DFT results

Calculations on InAlP2:O (space group P-4m2) with O substituting 3.12% of P, [O_P] = 6.8×10²⁰ cm⁻³ (ordered alloy, periodic array of neutral dopants, at the undoped r2SCAN lattice, no spin-orbit coupling) with TASK on r²SCAN geometries (remark: not checked against measurements; one dopant per cell can't show mixed charge states) yield a number of free charge carriers in the host bands per impurity atom of 0.00.
With TASK on r²SCAN geometries, we obtain for F-43m InAs containing 2.8×10²⁰ cm⁻³ of N_As defects (1.56% of As sites) (periodic array of neutral dopants, at the undoped r2SCAN+rVV10 lattice, no spin-orbit coupling) (remark: not checked against measurements) a number of free charge carriers in the host bands per impurity atom of 0.00.
Calculations on F-43m AlP containing 7.6×10²⁰ cm⁻³ of C_Al defects (3.12% of Al sites) (periodic array of neutral dopants, at the undoped r2SCAN lattice, no spin-orbit coupling) with TASK on r²SCAN geometries (remark: not checked against measurements; one dopant per cell can't show mixed charge states) yield a number of free charge carriers in the host bands per impurity atom of 0.00.
With DFT-r2SCAN, we obtain for AlP (F-43m) with C on 6.25% of the Al sites (1.5×10²¹ cm⁻³) (periodic array of neutral dopants, at the undoped r2SCAN lattice, no spin-orbit coupling) (remark: not checked against measurements; one dopant per cell can't show mixed charge states) a number of free charge carriers in the host bands per impurity atom of 0.00.
Calculations on aluminum-doped α-Ga2O3, R-3c, with Al substituting for 1.56% of the Ga atoms (6.5×10²⁰ /cm³) (periodic array of neutral dopants, at the undoped r2SCAN lattice, no spin-orbit coupling) with DFT-r2SCAN (remark: not checked against measurements) yield a number of free charge carriers in the host bands per impurity atom of 0.00.
With TASK on r²SCAN geometries, we obtain for Tl-substituted 4H-SiC (P63mc, 2.78% of C atoms replaced, dopant density 1.3×10²¹ cm⁻³) (periodic array of neutral dopants, site beside 4 Si (hexagonal), at the undoped r2SCAN lattice, site symmetry 3m, no spin-orbit coupling) (remark: not checked against measurements; another form is close in energy, and other methods may prefer it; one dopant per cell can't show mixed charge states) a number of free charge carriers in the host bands per impurity atom of 0.00.
With HSE06 on r²SCAN geometries, we obtain for InP (F-43m) with F on 3.12% of the P sites (6.1×10²⁰ cm⁻³) (periodic array of neutral dopants, at the undoped r2SCAN+rVV10 lattice, site symmetry mm2, no spin-orbit coupling) (remark: not checked against measurements; another form is close in energy, and other methods may prefer it; one dopant per cell can't show mixed charge states) a number of free charge carriers in the host bands per impurity atom of 0.00.
With LAK on r²SCAN geometries, we obtain for In2O3 (Ia-3) with Se on 2.08% of the O sites (9.5×10²⁰ cm⁻³) (periodic array of neutral dopants, at the undoped r2SCAN lattice, no spin-orbit coupling) (remark: not checked against measurements) a number of free charge carriers in the host bands per impurity atom of 0.00.
With LAK on r²SCAN geometries, we obtain for Y-doped β-Ga2O3 (C2/m, 8.33% of Ga sites substituted, 3.2×10²¹ cm⁻³) (periodic array of neutral dopants, site beside 6 O, at the undoped r2SCAN lattice, no spin-orbit coupling) (remark: not checked against measurements) a number of free charge carriers in the host bands per impurity atom of 0.00.